DFT results

Task: estimate the r2SCAN+rVV10 result for a (112̄0)-oriented surface of NaKTeBr₆ in P312 (7.3 Å slab).
Answer: CBM depth below vacuum 4.35 eV

Q: What does N12 give for Pt substituting for Ni in Co4NiSi5 in P4/m (1 in 4) (remark: doubtful: the cells may differ in a second way, such as a distortion that only some of them made, so their differences needn't come from the stated change)?
A: The electronic density of states near the Fermi level (within about 0.4 eV) is 0.649 states/eV per atom, the spin polarization around the Fermi energy is -4.52 %, the total magnetization of the cell is 1.404 μ_B and the highest spin moment of any atom is 0.130 μ_B.

Q: What does DD-r2SCANH give for NaAg2AsO4 in I-42m?
A: The calculated maximum gap around the Fermi energy is 3.341 eV and the calculated HOMO-LUMO energy gap ΔE_HL is 3.341 eV.

Q: What does PBEsol give for a neutral Ni vacancy defect (VNi) in Ni₂Pr in Fd3̄m (periodic cell with 24 atoms)?
A: The total magnetization of the cell is 16.36 μ_B and the highest spin moment of any atom is 1.900 μ_B.

Q: What does r2SCAN give for a (010)-oriented surface of Zn₂Mg₂Se₃Te in Cm (8.3 Å slab)?
A: The valence band maximum below the vacuum level is 6.10 eV.

Q: What does HSE06 give for a neutral Ge vacancy (site 4 of 10) in SnGe10Si in Cm (36-atom cell, from the pure elements) (remark: doubtful: it includes the strain energy of another functional's geometry)?
A: The formation enthalpy is 2.97 eV.

Q: What does PBEsol give for a Cl-on-C substitution (ClC) in copper(I) tetracyanoborate in P4̄3m (1/16 substitution)?
A: The calculated maximum gap around the Fermi energy is 1.133 eV and the calculated HOMO-LUMO energy gap ΔE_HL is 1.133 eV.

Task: estimate the SOGGA result for an Al-on-Ge substitution (AlGe) (site 3 of 3) in Cu₃PtSr₂Ge₄ in C222 (1/12 substitution).
Answer: electronic density of states near the Fermi level (within about 0.4 eV) 0.436 states/eV per atom

Q: What does r2SCAN give for a neutral Ga vacancy (next to 1 As and 3 Sb) in InGa4AsSb4 in Cm (30-atom cell)?
A: The average outward relaxation of the first-neighbor shell around the defect is -0.287 angstrom and the maximum atomic displacement in the host lattice is 0.314 angstrom.

Task: estimate the PBEsol result for Se substituting for F in K2TlGaF6 in R-3 (1 in 18).
Answer: energy of substitution 4.84 eV

Task: estimate the SCAN+rVV10 result for Rh₅ZrSi in P4/mmm.
Answer: electronic density of states near the Fermi level (within about 0.4 eV) 0.780 states/eV per atom

Q: What does GW (G0W0 from r2SCAN) give for a S-on-F substitution (SF) in Ag₂H₂OFI in P2₁ (1/4 substitution) (remark: doubtful)?
A: The calculated maximum gap around the Fermi energy is 1.255 eV.